First-principles data

Compound, Space group, System, Method, Remark, Result, measured
indium monoantimonide-I, -, Ge incorporated on the Sb sublattice, DD-RSH-CAM + a hydrogenic model with r²SCAN's band mass, "an unsure finite-size correction; spin-orbit coupling matters here, and is left out; this method missed its lab check", acceptor ionization energy (0/−1) 0.02 eV; acceptor level (0/−1) below Ec 0.42 eV, "InSb (F-43m): defect level above the valence band = 10 meV, or 0.01 eV (single crystal, for Ge, acceptor, resistance versus temperature); InSb (zincblende, F-43m): defect level above the valence band = 9.25 meV (for Ge, acceptor)"
hexagonal lanthanum sesquioxide, "P-3m1, #164", "Co incorporated on the La sublattice, most stable configuration of each charge state", HSE06, not checked against measurements, double acceptor level (−1/−2) above Ev 4.20 eV; linear pressure coefficient of ε(-1/-2) − E_VBM 43 meV/GPa; linear pressure coefficient of E_CBM − ε(-1/-2) -37 meV/GPa, -